First-principles data

Compound	Symmetry	System	Theory	Remark	Result
GaIn₅N₆	P3m1	+3% biaxial strain in the (11-20) plane, other dimensions held	DFT (PBE)	-	mean distance to the nearest neighbour 2.163 Å; shortest distance from In to its first shell of neighbours 2.198 Å; longest distance from In to its first shell of neighbours 2.260 Å
Sn₂SeTe	Amm2	+3% biaxial strain in the (001) plane, other dimensions held	rev-vdW-DF2	-	mean distance to the nearest neighbour 2.821 Å; shortest distance from Te to its first shell of neighbours 2.930 Å; longest distance from Te to its first shell of neighbours 3.220 Å
MoVS₄	-	2D form, on the lattice of HfVS4	DFT (PBEsol)	-	mean distance to the nearest neighbour 2.400 Å; height between the outermost atoms 2.854 Å; mean distance from the Mo site to its 6 nearest neighbours 2.439 Å
Ag₂MnGeSe₄	I-42m	on the lattice of Ag2MnGeTe4	DFT (PBEsol)	-	mean distance to the nearest neighbour 2.632 Å; mean distance from the Se site to its 2 nearest neighbours 2.494 Å
MoSSe	P-6m2	-2.25% biaxial strain in the (0001) plane, other dimensions held	PBE+D3(BJ)	-	mean distance to the nearest neighbour 2.449 Å; shortest distance from S to its first shell of neighbours 2.396 Å; longest distance from S to its first shell of neighbours 2.396 Å
InNiO3	P4mm	on the lattice of BiNiO3	DFT (PBE)	-	mean distance to the nearest neighbour 1.978 Å; mean distance from the In site to its 4 nearest neighbours 2.241 Å
PtFe	R-3m	-3% biaxial strain in the (0001) plane, other dimensions held	DFT (PBEsol)	not the ground state	mean distance to the nearest neighbour 2.515 Å; shortest distance from Pt to its first shell of neighbours 2.590 Å; longest distance from Pt to its first shell of neighbours 2.860 Å
Nb2ZrSiO8	Pmm2	on the lattice of Nb2ZrTiO8	DFT (PBEsol)	-	mean distance to the nearest neighbour 1.978 Å; mean distance from the Si site to its 4 nearest neighbours 1.945 Å
RuSi	P2₁3	on the lattice of NiSi	DFT (PBE)	-	mean distance to the nearest neighbour 2.329 Å; mean distance from the Ru site to its 7 nearest neighbours 2.423 Å
Pb₂NbTiO₆	P4/mmm	+3% uniaxial strain along [110], other dimensions held	DFT (PBE)	-	mean distance to the nearest neighbour 2.175 Å; shortest distance from O to its first shell of neighbours 2.004 Å; longest distance from O to its first shell of neighbours 2.046 Å
brookite TiO2	Pbca	+3% uniaxial strain along [010], other dimensions held	DFT (PBE)	-	mean distance to the nearest neighbour 1.897 Å; shortest distance from O to its first shell of neighbours 1.877 Å; longest distance from O to its first shell of neighbours 2.131 Å
MgZnO₂	Ima2	+2.25% uniaxial strain along [010], other dimensions held	DFT (PBEsol)	-	mean distance to the nearest neighbour 1.984 Å; shortest distance from O to its first shell of neighbours 1.975 Å; longest distance from O to its first shell of neighbours 2.007 Å